Simulation summary

cubic barium zirconate, (110) in-plane biaxial strain of -3% by DFT-PBEsol => wavenumber of the lowest-lying optical phonon at the Brillouin zone centre (negative if imaginary) 26.61 cm^-1, ⟨ε∞⟩ 4.952, long-wavelength index of refraction (isotropic average) 2.225 [experiment: unstrained BaZrO3 (Pm-3m): electronic permittivity 4]
WCoGe in Pnma by SevenNet-l3i5 (machine-learned potential) (remark: doubtful: it relaxed to a cell whose proportions differ from the given one's by over 8%) => wavenumber of the lowest-lying optical phonon at the Brillouin zone centre (negative if imaginary) 66.26 cm^-1
Al3Te2Se2 in #12 by DFT-PBEsol => wavenumber of the lowest-lying optical phonon at the Brillouin zone centre (negative if imaginary) 43.60 cm^-1
GaAl3P3Bi in #160 by DFT (LDA) => wavenumber of the lowest-lying optical phonon at the Brillouin zone centre (negative if imaginary) 76.33 cm^-1